Simulation summary

DFT (PBEsol) run on Ta2Fe7NiRh2 in Cmm2, close pair finished: closest separation of the Ni atom pair = 2.362 Å
r2SCAN meta-GGA run on Cu4Al7NiO16 in Cmm2, close pair (remark: doubtful) finished: closest separation of the Ni atom pair = 2.933 Å
r2SCAN+rVV10 run on In7NiSe8 in Cm, monoclinic, two widely spaced dopants finished: closest separation of the Ni atom pair = 5.377 Å
r2SCAN meta-GGA run on Au6Ag15Zn10Ni2 in P1, triclinic, two widely spaced dopants finished: closest separation of the Ni atom pair = 4.831 Å
r2SCAN meta-GGA run on Ga7NiSb8 in P-4m2, tetragonal, two widely spaced dopants finished: closest separation of the Ni atom pair = 6.048 Å
DFT (PBEsol) run on NiSb7Te6 in C2/m, monoclinic, two solute atoms near each other finished: closest separation of the Ni atom pair = 4.199 Å
r2SCAN meta-GGA run on Fe8NiGa3 in P-1, triclinic, middle impurity pair finished: closest separation of the Ni atom pair = 3.301 Å